Compound	Space group	expt.	Functional	Energy of formation [eV per atom]
CsCd4As3	P4/mmm	-	r²SCAN+rVV10	-0.36
Li2ZrN2	P-3m1	-	r²SCAN	-1.31
Cu2CdGeSe2S2	Fmm2	-	r²SCAN	-0.46
RbBe2(BO3)F2	R32	-	r²SCAN	-3.04
AgCdInSe3	Cm	-	r²SCAN+rVV10	-0.56
SrV6O11	Cc	-	r²SCAN+U	-2.64
pyrophanite (MnTiO3)	-	formation enthalpy = -1355.6 kJ/mol (298 K)	r²SCAN+U	-2.84
La2SiO4(CN2)	P21/c	-	r²SCAN	-2.61